Hf/GaAs(110) metal-semiconductor junction | r²SCAN with HSE06 band edges (remark: this method failed a lab check: a barrier's change between two contacts on one III–V crystal; this method failed a lab check: a barrier's change between two nitrides or other such compounds on Si or Ge) | electron barrier: 0.45 eV | hole barrier: 0.77 eV; vs experiment: Hf on GaAs: Schottky barrier for electrons = 0.82 eV (300 K, n-type; average where reported values spread), Schottky barrier for holes = 0.68 eV (300 K, p-type)
a-Hf₀.₈Al₀.₂O₁.₆₃N₀.₁₈ deposited on 4H-SiC | r²SCAN with hybrid band edges (remark: a learned potential made the glass; this method failed a lab check: barrier for electrons) | electron barrier: 0.699 eV
NiGe(011) on a hexagonal CdS(101̄0) substrate | r²SCAN+rVV10 with HSE06 band edges (remark: this method failed a lab check: a barrier's change between two metals on one substrate) | electron barrier: 0.39 eV | hole barrier: 1.80 eV
Cd/ZnTe(110) metal-semiconductor junction | r²SCAN with HSE06 band edges (remark: this method failed a lab check: a barrier's change between two contacts on one III–V crystal; this method failed a lab check: a barrier's change between two nitrides or other such compounds on Si or Ge) | electron barrier: 1.27 eV | hole barrier: 0.69 eV
Rh₃Se₈/4H-SiC(0001) metal-semiconductor junction | r²SCAN with HSE06 band edges (remark: this method failed its lab check) | electron barrier: 0.74 eV | hole barrier: 2.40 eV
ZrO₂(100) (polar orthorhombic hafnia structure) with a Cu(111) overlayer | r²SCAN+rVV10 with HSE06 band edges | electron barrier: 1.36 eV; vs experiment: Cu on ZrO2: Schottky barrier for electrons = 3.25 eV (ALD film on (100) Si, internal photoemission)
Ti₅Al₂C₃(0001) on a CaNb₂O₆(010) substrate | r²SCAN+rVV10 with HSE06 band edges (remark: this method failed a lab check: a barrier's change between two metals on one substrate) | electron barrier: 0.83 eV | hole barrier: 4.45 eV
Zr/CdSe(0001̄) metal-semiconductor junction | r²SCAN with HSE06 band edges (remark: this method failed a lab check: a barrier's change between two contacts on one III–V crystal; this method failed a lab check: a barrier's change between two nitrides or other such compounds on Si or Ge) | electron barrier: -0.10 eV | hole barrier: 1.51 eV
VB/O-terminated diamond(100) metal-semiconductor junction | r²SCAN with HSE06 band edges (remark: this method failed its lab check) | electron barrier: 3.27 eV | hole barrier: 2.03 eV
Zr₅Te₆(101̄1) on a CaSe(100) substrate | r²SCAN+rVV10 with HSE06 band edges (remark: this method failed a lab check: a barrier's change between two metals on one substrate) | electron barrier: 1.37 eV | hole barrier: 1.48 eV
ZrC/AlN(0001) metal-semiconductor junction | r²SCAN with HSE06 band edges (remark: this method failed its lab check) | electron barrier: 3.50 eV | hole barrier: 2.10 eV
HfN(100) on a CaZrO₃(001) substrate | r²SCAN+rVV10 with HSE06 band edges (remark: this method failed a lab check: a barrier's change between two metals on one substrate) | electron barrier: 1.29 eV | hole barrier: 4.34 eV